| Crystal | Case | Functional | Remark | Result |
|---|---|---|---|---|
| P substituting for Si at the Σ9 (221)[1-10] symmetric tilt grain boundary in fluorite CoSi2 | substituting for Si 0.2 Å from the boundary plane, one solute atom per 1.27 nm² | DFT-r2SCAN | not checked against measurements | segregation energy relative to a substitutional site in bulk CoSi2 (negative = favorable segregation) -0.34 eV |
| Co substituting for Si at the coincidence interface of Si-terminated CoSi2(111) with N-terminated WC-type TaN(0001) | substituting on the most open Si site, one antisite atom per 0.86 nm², matched at 7:12 surface cells, rotated by 10.9°, TaN strained by -2.2% and -2.2% | DFT-r2SCAN | not checked against measurements; an idealized interface, with no sites tried inside the TaN; a lower structure may exist; the clean interface may be only metastable; the antisite atom relaxes over 1 Å off that site | segregation energy relative to a substitutional site in bulk CoSi2 (negative = favorable segregation) 0.22 eV |
| substitution of Si by Cl at the coincidence interface formed by the Si-terminated (111) surface of CoSi2 and the (0001) surface of Ti | areal solute density 1/0.86 nm⁻², commensurate 7:12 surface cells, θ = 10.9°, ε(Ti) = -2.2%, -2.2% | DFT-PBEsol | not checked against measurements; an idealized interface, with no sites tried inside the Ti; the partner has distorted; the interface was relaxed in a higher electronic state; the solute relaxes over 1 Å off that site | solute segregation energy to the energetically preferred site from a substitutional site in bulk CoSi2 (negative if bound) -2.16 eV |